hexagonal Mo3Co3Ge2Si [P-6] by PET-OMat-S (machine-learned potential) → formation energy from the elements -0.2 eV per atom
Ca2ZrHfO6 [R3m] by DFT-PBE → formation energy from the elements -3.3 eV per atom
monoclinic AgCrZrTe4 [P2/m] by DFT-PBE → formation energy from the elements -0.4 eV per atom
tetragonal LuVN2F2 [P-4m2] by DFT-PBE → formation energy from the elements -1.9 eV per atom
orthorhombic CoNiSi2 [Pmm2] by WC (remark: doubtful: it includes the strain energy of another functional's geometry) → formation energy from the elements -0.5 eV per atom
trigonal Ta2TiMoC2 [P3m1] by PET-OMAD-S (machine-learned potential) → formation energy from the elements -0.6 eV per atom
tetragonal TlAlSb2 [P-4m2] by DFT-r2SCAN (remark: doubtful: it includes the strain energy of another functional's geometry) → formation energy from the elements -0.1 eV per atom
monoclinic GeSiO4 [P21] by SCAN (remark: doubtful: it includes the strain energy of another functional's geometry) → formation energy from the elements -2.4 eV per atom
rhombohedral CsLuCl4 [R-3m] by DFT-PBEsol → formation energy from the elements -2.2 eV per atom
trigonal Ni5Pd [P-3m1] by DFT-PBE (remark: doubtful: it includes the strain energy of another functional's geometry) → formation energy from the elements 0.1 eV per atom
3C-silicon carbide by DFT-PBEsol (remark: doubtful: it includes the strain energy of another functional's geometry) → formation energy from the elements -0.3 eV per atom; vs observed: formation enthalpy = -62.7 kJ/mol (3C, 298 K)
tetragonal CsNiFeAs2 [I-4m2] by PET-OMat-S (machine-learned potential) → formation energy from the elements -0.4 eV per atom